Computed values

[r²SCAN] ordered Mg0.5Zn1.5Rh in P21/m, (010) face, 4.0 Å thick film: vacuum work function = 3.67 eV